At the r2SCAN+rVV10 level, a Br atom (bonded to 3 Ir of the surface; Br-surface Ir 2.54 to 2.80 Å) of reacted SiBr4 (split into Br2Si (on Ir and O) and 2 × Br (on Ir)) on Ir(111), with a quarter layer of O in fcc hollows (2×2) (coverage 0.98 per nm²) (remark: other products may be lower) shows a vertical position with respect to the top non-H surface atom prior to adsorption of 1.0 angstrom. According to r2SCAN meta-GGA, Co diffusion along the coincidence interface of Cu(111) with Al-terminated wurtzite AlN(0001) (13:9 heterointerface supercell, azimuthal angle 13.9°, misfit strain of -2.2% and -2.2% accommodated in AlN) (remark: this method missed its lab check; an idealized interface) has a total activation energy for diffusion along [-101] of 2.01 eV, a total activation energy for diffusion along [1-21] of 2.01 eV, an activation energy difference relative to bulk diffusion, along the easiest direction of 0.02 eV and a difference between grain-boundary and bulk activation energies plus segregation energy (lowest-barrier direction) of 0.01 eV. According to PBE0-D3(BJ)//ωB97X-D3(BJ), the gas-phase dissociative ionization e⁻ + Bi(NMe2)3 → Bi(NMe2)2 + NMe2⁺ (rearranged) + 2 e⁻ (remark: not checked against measurements) has a thermochemical threshold E$_{th}$(0 K) of 7.73 eV. According to DD-r2SCAN, Ni at the Zr position in monoclinic zirconium dioxide (P2$_1$/c, #14) (spin-polarized, total moment 2 μB at charge state -2 and 1 μB at charge state -3) (remark: from an extrapolated curve; such values missed their lab check) has an energy released on relaxing charge state -3 from the equilibrium geometry of charge state -2 to its own of 1.53 eV.